Task: estimate the LDA result for ZrAl2BaO6 (P4/mmm, #123).
Answer: calculated band gap 1.73 eV

Q: What does GGA-PBEsol give for AlSbP2Br2 (P2/m) (at 3 GPa)?
A: The longest center-to-vertex distance in the P coordination polyhedron is 2.115 Å and the volume change is -6.326 %.

Task: estimate the SCAN result for FeCo2IrAl8 (P4/mmm) (at 4 GPa).
Answer: electronic density of states near the Fermi level (within about 0.4 eV) 0.518 states/eV per atom

Task: estimate the AM05 result for Pd2Co3Ge2Si3 (Cmmm, #65) (on the lattice of Ru3Pd2Ge2Si3).
Answer: spin polarisation in the vicinity of the Fermi level -33.43 % and largest local spin magnetic moment μ_spin 0.551 Bohr magnetons

Q: What does PW91 give for Mo2VCsO8 (P-3m1, #164) (at 4 GPa)?
A: The magnetization M is 0.17 μB per atom.

Q: What does GGA-PBEsol give for Sn2InPd (P-3m1, #164)?
A: The electronic density of states near the Fermi level (within about 0.2 eV) is 0.407 states/eV per atom and the average electron speed at the Fermi level is 7.322 10⁵ m/s.

Q: What does SCAN give for Al3As2Sb (P3m1)?
A: The C13 is 34.21 GPa, the C33 is 138.4 GPa, the C44 is 35.18 GPa, the ν (Hill average) is 0.254, the H_V (empirical estimate) is 6.007 GPa and the isotropic aggregate V_P is 5.550 km/s.

Q: What does GGA-PBEsol give for GaCuOTe (P3m1, #156)?
A: The length of lattice vector a is 3.560 Å, the cell length c is 6.610 Å, the density is 6.337 g/cc, the mean NN distance is 2.156 Å, the smallest first-neighbour distance of tellurium is 2.522 Å and the longest center-to-vertex distance in the Te coordination polyhedron is 2.810 Å.